Simulation summary

Task: estimate the transition-state theory on r2SCAN+rVV10 result for the reaction MoCl5 → MoCl4* + Cl* at a full inhibitor layer of (dimethylamino)trimethylsilane (bound by SiMe3(NMe2) → SiC5H14N* + ½ H2; 1.9 per nm²), less one molecule per cell, on bare Ru(0001) (1.57 nm² cell, gas at 10 Pa) (remark: not checked against measurements; other bonds change too; with estimated vibrations).
Answer: lg(k_rev/s⁻¹), T = 400 °C 6.4

Q: What does transition-state theory on HSE06-D3(BJ)//r2SCAN+rVV10 give for the reaction [C4H9O3P]H* + Hf(OtBu)4 → [C4H9O3P]Hf(OtBu)3* + tBuOH (Hf(OtBu)4 = tetrakis(tert-butoxo)hafnium) at a full inhibitor layer of butylphosphonic acid (bound by BuPO3H2 + OH* → PC4H10O3* + H2O; 3.4 per nm²) on a-SiO2 slab with 4.1 surface OH per nm² (in-plane cell area 1.45 nm², pressure of the gas 10 Pa) (remark: not checked against measurements; a chelated product may be lower; from a constrained structure, not a true saddle; one patch of a glass that a learned potential made; the slab has a lower form; the top may be a constrained point on the way into the layer; with estimated vibrations)?
A: The lg(k_rev/s⁻¹), T = 250 °C is 11.9.

Task: estimate the transition-state theory on optB88-vdW//r2SCAN+rVV10 result for the reaction HfCp2Cl2 → Hf(C5H5)Cl2* + C5H5* (with further changes of bonds; HfCp2Cl2 = dichlorobis(cyclopentadienyl)hafnium) on bare C54-TiSi2(001) (1.57 nm² cell, gas at 10 Pa) (remark: r2SCAN+rVV10 missed its lab check on sticking probabilities; a higher saddle may lie on the way; other bonds change too; the saddle may be that of another motion; the slab has a lower form).
Answer: lg(k_rev/s⁻¹), T = 250 °C 7.1 and log10 of the probability of reaction per gas-surface collision at 250 °C 0.0

Q: What does transition-state theory on rev-vdW-DF2//r2SCAN+rVV10 give for the reaction Ru(EtCp)2 → C14H17Ru* + H* (by C-H scission; Ru(EtCp)2 = bis(ethylcyclopentadienyl)ruthenium) at a full inhibitor layer of methanethiol (bound by MeSH → CH3S* + ½ H2; 6.1 per nm²) on bare (111) face of copper (in-plane cell area 1.48 nm², pressure of the gas 10 Pa) (remark: not checked against measurements; a surface atom is drawn up, over an unknown barrier; an unconfirmed saddle; with estimated vibrations)?
A: The lg(k_rev/s⁻¹), T = 250 °C is 6.3.

Task: estimate the transition-state theory on r2SCAN+rVV10 result for the reaction Hf(NEtMe)4 → HfC12H32N4(H)* (in which the surface's O-H bond parts, with what it took from the surface in brackets; Hf(NEtMe)4 = tetrakis(ethylmethylamido)hafnium) at a full inhibitor layer of bis(dimethylamino)dimethylsilane (bound by SiMe2(NMe2)2 + H* → SiC4H12N* + C2H7N; 1.7 per nm²) on a-HfO2 slab with 6.7 surface OH per nm² (in-plane cell area 1.19 nm², pressure of the gas 10 Pa) (remark: not checked against measurements; a product has no bond to the surface, and might desorb; one patch of a glass that a learned potential made; with estimated vibrations).
Answer: lg(k_rev/s⁻¹), T = 250 °C 12.7

Q: What does transition-state theory on rev-vdW-DF2//r2SCAN+rVV10 give for the reaction [C4H12NSi]* + Zr(NMe2)4 → NMe2* + [C4H12NSi]Zr(NMe2)3* (Zr(NMe2)4 = tetrakis(dimethylamido)zirconium) at a full inhibitor layer of bis(dimethylamino)dimethylsilane (bound by SiMe2(NMe2)2 → SiC4H12N* + C2H6N*; 1.1 per nm²) on clean TiN(100) (in-plane cell area 1.78 nm², pressure of the gas 10 Pa) (remark: not checked against measurements; a higher saddle may lie on the way; from a constrained structure, not a true saddle; other bonds change too; with estimated vibrations)?
A: The lg(k_rev/s⁻¹), T = 250 °C is -0.3.

Q: What does transition-state theory on optB88-vdW//r2SCAN+rVV10 give for the reaction HfCl4 → HfCl3* + Cl* at a full inhibitor layer of 1,3-dimethylimidazol-2-ylidene (bound by IMe → C5H7N2* + ½ H2; 3.4 per nm²), less one molecule per cell, on bare (110) face of tungsten (in-plane cell area 1.48 nm², pressure of the gas 10 Pa) (remark: not checked against measurements; with estimated vibrations)?
A: The lg(k_rev/s⁻¹), T = 250 °C is 12.0 and the log10 of the probability of reaction per gas-surface collision at 250 °C is 0.0.

Q: What does transition-state theory on ωB97M-V//r2SCAN+rVV10 give for the reaction O-H* + Hf(NO3)4 → O-Hf(NO3)3* + HNO3 on hydroxylated m-ZrO2(-111) with 4.5 bridging OH/nm² (in-plane cell area 1.33 nm², pressure of the gas 10 Pa) (remark: r2SCAN+rVV10 missed its lab check on sticking probabilities; a higher saddle may lie on the way; a lower path may exist; the saddle may be that of another motion)?
A: The lg(k_rev/s⁻¹), T = 250 °C is 12.4 and the log10 of the probability of reaction per gas-surface collision at 250 °C is 0.0.